{"formula": "LiAsSe2", "sg": "C2/m", "xc": "r2SCAN+D3(BJ)", "remark": "doubtful: it includes the strain energy of another functional's geometry", "energy relative to the Cc phase [meV/atom]": 17.80}